Simulation summary

We ran HSE06//r²SCAN+rVV10 on mixed H/Cl-terminated Ge(111), made from the one-H-per-top-Ge-atom surface by replacing 2.4 H per nm² with Cl (1.25 nm² cell) (remark: r2SCAN+rVV10 missed its lab check on level shifts) and found that its vacuum level offset between the modified and unmodified surfaces (modified minus unmodified), referenced to the bulk-like region of the slab is 0.88 eV.
When SrO-terminated tetragonal SrTiO3(001), hydroxylated and reconstructed, with bridging OH (two Sr each) and lattice OH, and Cl in place of 3.3 OH per nm² (1.21 nm² cell) is calculated with r²SCAN+rVV10, the vacuum level offset between the modified and unmodified surfaces (modified minus unmodified), referenced to the bulk-like region of the slab is 2.63 eV.
When 4H-SiC(0001), with one H on each top Si atom, after adsorbing 4.1 HF per nm² (0.98 nm² cell) is calculated with r²SCAN+rVV10 (remark: a rebuilt layer, which a real surface needn't reach; on the hexagonally stacked one of this polytype's two terraces; this method missed its lab check on level shifts), the vacuum level offset between the modified and unmodified surfaces (modified minus unmodified), referenced to the bulk-like region of the slab is 0.61 eV.
We ran r²SCAN+rVV10 on Si(111) slab with Cl surface coverage of 11.7 atoms per square nanometre, built from the bare (2×2) surface with adatoms and rest atoms (1.53 nm² cell) (remark: a rebuilt layer, which a real surface needn't reach; this method missed its lab check on level shifts) and found that its vacuum level offset between the modified and unmodified surfaces (modified minus unmodified), referenced to the bulk-like region of the slab is 1.06 eV.
When initially bare rutile SnO2(110), after replacing 2.3 O per nm² by S (1.29 nm² cell) is calculated with HSE06//r²SCAN+rVV10 (remark: sensitive to the slab's thickness), the vacuum level offset between the modified and unmodified surfaces (modified minus unmodified), referenced to the bulk-like region of the slab is 0.08 eV.
We ran HSE06//r²SCAN+rVV10 on HBr/GeO2(110) (rutile, 1.9 molecules nm⁻² adsorbed on the clean surface) (1.07 nm² cell) (remark: sensitive to the slab's thickness) and found that its vacuum level offset between the modified and unmodified surfaces (modified minus unmodified), referenced to the bulk-like region of the slab is -0.25 eV.
When HBr/m-HfO2(-111) at a coverage of 1.5 HBr per nm², starting from the clean surface (1.31 nm² cell) is calculated with RPBE//r²SCAN+rVV10, the vacuum level offset between the modified and unmodified surfaces (modified minus unmodified), referenced to the bulk-like region of the slab is 0.28 eV.
We ran HSE06//r²SCAN+rVV10 on α-MoO3(010) following HCl adsorption on the bare surface to θ = 7.0 nm⁻² (1.29 nm² cell) (remark: a rebuilt layer, which a real surface needn't reach; the slab may be too thin) and found that its vacuum level offset between the modified and unmodified surfaces (modified minus unmodified), referenced to the bulk-like region of the slab is -0.66 eV.
When rearranged fluorinated h-La2O3(0001) (with F) plus 6.7 nm⁻² of adsorbed HF (1.20 nm² cell) is calculated with RPBE//r²SCAN+rVV10 (remark: a rebuilt layer, which a real surface needn't reach), the vacuum level offset between the modified and unmodified surfaces (modified minus unmodified), referenced to the bulk-like region of the slab is -0.09 eV.
When GaN(10-10) with one OH on each top Ga and one H on each top N, after adsorption of 4.1 HCl per nm² (0.99 nm² cell) is calculated with RPBE//r²SCAN+rVV10 (remark: a rebuilt layer, which a real surface needn't reach), the vacuum level offset between the modified and unmodified surfaces (modified minus unmodified), referenced to the bulk-like region of the slab is 1.35 eV.
When HBr/MgO(100) (11.4 molecules nm⁻² adsorbed on the clean surface) (1.41 nm² cell) is calculated with RPBE//r²SCAN+rVV10 (remark: a rebuilt layer, which a real surface needn't reach), the vacuum level offset between the modified and unmodified surfaces (modified minus unmodified), referenced to the bulk-like region of the slab is 3.04 eV.
When asymmetric-dimer Si0.5Ge0.5(100)-p(2×2) dosed from the pristine state to 3.3 adsorbed Cl per nm² (1.23 nm² cell) is calculated with r²SCAN+rVV10 (remark: one random arrangement of the alloy; this method missed its lab check on level shifts), the vacuum level offset between the modified and unmodified surfaces (modified minus unmodified), referenced to the bulk-like region of the slab is 0.60 eV.